## Mg5NiO6 [C2/m]
r2SCAN meta-GGA results
theoretical electronic band gap: 3.02 eV

## half-Heusler NiZrGe, (001)-plane biaxial strain: +3%, cell clamped out of plane
evGW0@r²SCAN results
theoretical electronic band gap: 1.21 eV

## W3V2C5 [Amm2]
HSE06 hybrid DFT results
theoretical electronic band gap: 0.00 eV

## Al2Mo [Cmcm]
HSE06 hybrid DFT results
theoretical electronic band gap: 0.00 eV
lab value: Al2Mo (phase not stated): band gap 0 eV (metallic, no gap)

## CuCd2 [P4/mmm]
r²SCAN-L results
theoretical electronic band gap: 0.00 eV

## Zn2Hg3STe4 [Cm]
HSE06 hybrid DFT results
theoretical electronic band gap: 0.62 eV

## Al3B2As5 [R3m]
SCAN results
theoretical electronic band gap: 0.78 eV

## lutetium orthoarsenate [I41/a]
RS-DDH+SOC results
theoretical electronic band gap: 6.73 eV

## ZrKCs2OH5 [I4mm]
GW (G0W0 from HSE06) results
theoretical electronic band gap: 4.69 eV

## Cu2VTe4 [P-42m]
HSEsol results
theoretical electronic band gap: 0.00 eV

## In2YCsBr6 [R3], at the lattice parameters of CsLaIn2Br6
DFT (PBEsol) results
remark: doubtful: two programs disagree under PBEsol
theoretical electronic band gap: 2.94 eV

## Al7InN5AsP2 [Pm], under uniaxial strain of +1% in the [010] direction
sX-LDA results
remark: doubtful: the gap is so narrow that the bands may be crossed or inverted
theoretical electronic band gap: 0.05 eV